Simulation summary

amorphous Si4O5N2, reaction Si-O + HF → Si-F + H-O of one molecule with one Si-O bond, at one 1.61 Å bond picked as typical, with the attacked Si bonded to 2 O and 2 N, and the leaving O to 2 Si at an angle of 167° to the bond by r2SCAN on r2SCAN+rVV10 geometries (remark: not checked against measurements; a learned potential made the glass) → energy of the molecule beside the bond before it reacts (relative to the free gas and the empty glass) -0.26 eV
m-HfO₂, interstitial titanium atom, charge +2, atom: Hf with 7 O at 2.07 to 2.25 Å and 1 Ti at 2.53 Å, 2.5 Å from the defect by HSE06 ΔSCF on r2SCAN geometries (remark: such values missed their lab check, which had only other elements; the ground state's spin is unsure; the frozen core may make Hf's shifts 10 to 20% too large; less sure, as charge may have moved towards the hole) → core-level Hf 4f binding-energy shift (relative to the perfect crystal) -0.36 eV
HfSiO₄ (space group I4₁/amd, #141), vacancy on the oxygen sublattice, total magnetic moment 1 μB for q = +1 and 0 μB for q = 0 by HISS (remark: one charge is never the lowest (negative U); such values missed their lab check) → emission width at 0 K (electron capture at charge +1) 0.60 eV, emission width at 0 K (hole capture at charge 0) 0.61 eV
Si dangling bond (backed by two Ge and one Si) with added CH3 near the interface of HfO2/SiO2 on Si0.75Ge0.25(001) strained to Si, 0.6 Å into the Si₀.₇₅Ge₀.₂₅ from interface 4, lower (001) face of Si₀.₇₅Ge₀.₂₅ against SiO₂ by HSE06 (remark: one site in one model; shallow levels aren't counted; a lower structure may be missing) → stable charge across the gap of Si0.75Ge0.25 0.00 e
the reaction Si2H6* → SiH3SiH2* + H* on Si-terminated C49-TiSi2(021) (axes a < c < b) by harmonic transition-state theory on r2SCAN+rVV10//rev-vdW-DF2 (remark: the same calculation in rev-vdW-DF2 missed its lab check on barriers) → log10 of the forward rate constant in s⁻¹ (200 °C) 12.8, log10 of the forward rate constant in s⁻¹ (300 °C) 12.7, log10 of the forward rate constant in s⁻¹ (400 °C) 12.7, log10 of the backward rate constant in s⁻¹ (300 °C, per site at unit coverages) 2.1, log10 of the reaction probability per collision from the gas (300 °C) -0.6
the reaction CH2CCCHCHCHCO* → CH2CCCHCHCH* + CO* on Rh(211) by rev-vdW-DF2 (remark: this method missed its lab check) → activation barrier from the adsorbed reactant 0.50 eV
splitting of chemisorbed SiBr₃Cl into adsorbed SiBr₃ and a chlorine adatom on Si-terminated MoSi₂(112) with the tetragonal structure by optB88-vdW//rev-vdW-DF2 (remark: the same calculation in rev-vdW-DF2 missed its lab check) → activation barrier from the adsorbed reactant 0.61 eV, energy of the transition state relative to the gas-phase reactant -0.03 eV
bare W(110) surface, MoO2Cl2 adsorbed on a full inhibitor layer of pyridine (bound by pyridine → C5H4N* + ½ H2; 4.7 per nm²), less one molecule per cell,, surface cell area 1.48 nm² by transition-state theory on rev-vdW-DF2//r2SCAN+rVV10 (remark: not checked against measurements; it binds more strongly between the inhibitors; the adsorbed precursor has a lower state, perhaps behind a barrier; the inhibitors move aside, over an unknown barrier; with estimated vibrations) → Arrhenius activation energy of molecular desorption (400 °C) 2.14 eV, log10 of the rate constant of molecular desorption in s⁻¹ (250 °C) -2.7, log10 of the rate constant of molecular desorption in s⁻¹ (400 °C) 1.9, log10 of the rate constant of molecular desorption in s⁻¹ (550 °C) 4.9
pristine Ir(111), Cl atom (in Cl3MoO; bonded to Mo) of reacted MoOCl4 (split into Cl3MoO (on Ir) and Cl (on Ir)), θ = 0.98 nm⁻² by PBEsol ΔSCF on r2SCAN+rVV10 geometries (remark: its lab check passed, but had no case like this; other products may be lower; a charge-transfer final state, so the main line may lie higher) → core-level Cl 2p3/2 binding energy (from the Fermi level, calibrated to one measured line) 198.07 eV
α-cristobalite SiO₂(101) surface with 4.9 single silanol groups per nm², surface O atom (bonded to Si, and to Hf of the adsorbate; 0.3 Å below the adsorbate-free surface's top heavy atom) beside the adsorbed product of the step O-Hf(C5H5)(NMe2)2* + H → O-Hf(C5H5)(NMe2)* + HNMe2 (earlier: HfCp(NMe2)3 binds at O-H and loses NMe2 as HNMe2), θ = 0.61 nm⁻² by r2SCAN ΔSCF on r2SCAN+rVV10 geometries (remark: its lab check passed, but had no case like this; the product may have lower forms) → core-level O 1s binding energy (from the vacuum level of the adsorbate-free surface, calibrated to one measured line) 536.44 eV, core-level O 1s binding-energy shift (relative to the substrate's own line) -1.53 eV, initial-state part of the O 1s shift (relative to the substrate's own line) -0.86 eV, final-state (screening) part of the O 1s shift (relative to the substrate's own line) -0.67 eV
aqueous cleavage of the Si-Si bond of SiH-Si at a corner of a ten-atom cage cut from silicon and capped with H, as on a (111) face (a cluster model of silicon) by F⁻, 3 additional explicit H₂O, etchant at 1 mol L⁻¹, associative reaction path by LC-ωPBE-D3(BJ)/SMD//B3LYP-D4 (remark: this method missed its lab check) → Gibbs energy of the reactant complex relative to the separated reactants (25 °C) 31.9 kJ/mol, Gibbs energy of the first transition state relative to the separated reactants (Si-F forms, 25 °C) 80.1 kJ/mol, Gibbs energy of the first intermediate relative to the separated reactants (adduct, 25 °C) 68.6 kJ/mol, Gibbs energy of the second intermediate relative to the separated reactants (with the bond broken and a new group on the center, 25 °C) 113.8 kJ/mol, Gibbs energy of the third intermediate relative to the separated reactants (with the bond broken and a new group on the center, 25 °C) 129.2 kJ/mol, Gibbs energy of the fourth transition state relative to the separated reactants (H transfer, 25 °C) 127.5 kJ/mol
substitutional Cu at the Al site 2.1 Å below the Al/Ni-terminated NiAl(110) surface by rev-vdW-DF2 → height of Cu above the clean surface's top atoms -2.19 Å, displacement of Cu from the lattice site 0.06 Å, distance from Cu to the nearest Ni 2.45 Å, distance from Cu to the nearest Al 2.79 Å, Bader charge of Cu -0.11 e, largest displacement of a host atom 0.07 Å